Task: estimate the PBEsol result for NiMoO<sub>4</sub> in Cmcm, no. 63.
Answer: frequency of the lowest Γ-point optical mode (negative values denote imaginary frequencies) 112.4 cm⁻¹

Q: What does PBEsol give for Ti<sub>6</sub>Bi<sub>2</sub>P in P-62m, no. 189?
A: The frequency of the lowest Γ-point optical mode (negative values denote imaginary frequencies) is 82.53 cm⁻¹.

Task: estimate the PBEsol result for Ba6PtS5 in C2/m.
Answer: frequency of the lowest Γ-point optical mode (negative values denote imaginary frequencies) 60.41 cm⁻¹

Task: estimate the MACE-MPA-0 (machine-learned potential) result for Y2Nb2C3 in C2/m.
Answer: frequency of the lowest Γ-point optical mode (negative values denote imaginary frequencies) 126.1 cm⁻¹

Q: What does PET-OMat-S (machine-learned potential) give for WPt<sub>4</sub>Cu<sub>3</sub> in I4/mmm, no. 139?
A: The frequency of the lowest Γ-point optical mode (negative values denote imaginary frequencies) is 75.14 cm⁻¹.

Task: estimate the PBEsol result for Hf<sub>2</sub>ZrRhAu<sub>2</sub>Al<sub>3</sub> in Amm2, no. 38.
Answer: frequency of the lowest Γ-point optical mode (negative values denote imaginary frequencies) 95.79 cm⁻¹

Task: estimate the SevenNet-l3i5 (machine-learned potential) result for Hf<sub>2</sub>TiGe<sub>2</sub> in P4/mbm, no. 127.
Answer: frequency of the lowest Γ-point optical mode (negative values denote imaginary frequencies) 66.46 cm⁻¹

Task: estimate the PBEsol result for Ta4AlSi in I422.
Answer: frequency of the lowest Γ-point optical mode (negative values denote imaginary frequencies) 98.27 cm⁻¹

Q: What does PET-MAD-S 1.6 (machine-learned potential) give for Sr<sub>2</sub>SnS<sub>3</sub> in C2/c, no. 15?
A: The frequency of the lowest Γ-point optical mode (negative values denote imaginary frequencies) is -30.27 cm⁻¹.

Task: estimate the PBEsol result for NbMoCr2C2 in P4mm.
Answer: frequency of the lowest Γ-point optical mode (negative values denote imaginary frequencies) 161.4 cm⁻¹

Q: What does MACE-MPA-0 (machine-learned potential) give for Co8Au in I4/mmm?
A: The frequency of the lowest Γ-point optical mode (negative values denote imaginary frequencies) is 103.5 cm⁻¹.

Task: estimate the PET-OMat-S (machine-learned potential) result for Pd<sub>4</sub>Cu<sub>3</sub>Ga<sub>2</sub> in P-3m1, no. 164.
Answer: frequency of the lowest Γ-point optical mode (negative values denote imaginary frequencies) 70.16 cm⁻¹

Q: What does Stillinger-Weber (force field) give for ordered Hg<sub>0.2</sub>Zn<sub>0.8</sub>Te in Imm2, no. 44?
A: The frequency of the lowest Γ-point optical mode (negative values denote imaginary frequencies) is 40.23 cm⁻¹.

Q: What does PBEsol give for PtCuAl in P-3m1?
A: The frequency of the lowest Γ-point optical mode (negative values denote imaginary frequencies) is 65.83 cm⁻¹.

Task: estimate the PBEsol result for Sc3IrGa5 in P-62m.
Answer: frequency of the lowest Γ-point optical mode (negative values denote imaginary frequencies) 102.6 cm⁻¹

Q: What does PET-MAD-S 1.6 (machine-learned potential) give for MgZrIrAl in F-43m?
A: The frequency of the lowest Γ-point optical mode (negative values denote imaginary frequencies) is 128.4 cm⁻¹.